Simulation summary

Calculations on HfTi3C2N2 (space group Pmmm) (+0.5% biaxial strain in the (001) plane) with MACE-MPA-0 (machine-learned potential) yield a volume of 11 Å³ per atom. With PBEsol, we obtain for Si$_5$Ge$_6$C (space group Pm) (at a pressure of 3 GPa) a volume of 19 Å³ per atom. Calculations on In$_5$As$_2$P$_2$Sb (space group P1) (ordering with P1 symmetry, 44% of pairs unlike) with PBEsol yield a volume of 28 Å³ per atom. With SOGGA11, we obtain for TaFe$_4$Cd intermetallic (space group F$\bar{4}$3m) a volume of 14 Å³ per atom.